Simulation summary

Task: estimate the r2SCAN meta-GGA result for PbSc2RuO6 in R3, no. 146 ((0001) plane strained biaxially by -1%).
Answer: lattice strain Δd/d0 of the (0001) planes 1.133 %

Task: estimate the r2SCAN meta-GGA result for CdHg2Zn2Se5 in R3m, no. 160 ((0001) plane strained biaxially by +2.4%).
Answer: lattice strain Δd/d0 of the (0001) planes -1.843 %